r2SCAN+rVV10 with HSE06 band edges predicts that substitutional Co on the Nd site in KNdS2 (#166) (remark: 4f levels left out) has a (+4/+3) transition level above the valence band of 0.47 eV, a (+4/+3) transition level below the conduction band of 2.66 eV, a (+3/+2) triple donor level above the valence band of 0.55 eV, a (+3/+2) triple donor level below the conduction band of 2.57 eV, a (+2/+1) double donor level above the valence band of 0.62 eV and a (+2/+1) double donor level below the conduction band of 2.51 eV.
r2SCAN+rVV10 with HSE06 band edges gives Pt in an interstitial position in zinc-blende InP (remark: further charges may be stable) a (+2/+1) double donor level above the valence band of 0.11 eV, a (+2/+1) double donor level below the conduction band of 1.31 eV, a (+1/0) donor level above the valence band of 0.46 eV and a (+1/0) donor level below the conduction band of 0.96 eV.
DD-RSH-CAM predicts that Ta in an interstitial position in GaInO4Zn (#160) has a (+5/+3) transition level above the valence band of 3.55 eV and a (+5/+3) transition level below the conduction band of 0.92 eV.
DFT (r2SCAN) predicts that Ca on Ga's site next to Li on Ga's site in β-Ga2O3 (C2/m) has a (0/−1) acceptor level above the valence band of 0.74 eV, a (−1/−2) double acceptor level above the valence band of 1.15 eV and a (−2/−3) triple acceptor level above the valence band of 1.78 eV.
r2SCAN with HSE06 band edges gives K on Ba's site in BaZnO2 (P3121) (remark: further charges may be stable) a (0/−1) acceptor level above the valence band of 0.63 eV and a (0/−1) acceptor level below the conduction band of 3.30 eV.
r2SCAN with HSE06 band edges predicts that a vacant O site in ringwoodite (Mg2O4Si) has a (+1/0) donor level above the valence band of 3.57 eV, a (+1/0) donor level below the conduction band of 3.41 eV, a (0/−1) acceptor level above the valence band of 6.82 eV and a (0/−1) acceptor level below the conduction band of 0.16 eV.
DFT (r2SCAN) gives a Ti–vacancy defect pair (Ti_Zr–Vac_Zr) in baddeleyite (O2Zr) (remark: the host may rearrange around Ti_Zr–v_Zr(-2); Ti_Zr–v_Zr can rearrange into a lower defect) a (−2/−4) transition level above the valence band of 1.20 eV.
r2SCAN with HSE06 band edges gives substitutional Mg on the Li site in Li7O6Ta (#146) (3a site at (0, 0, 0)) (remark: further charges may be stable) a (+1/0) donor level above the valence band of 4.69 eV and a (+1/0) donor level below the conduction band of 1.41 eV.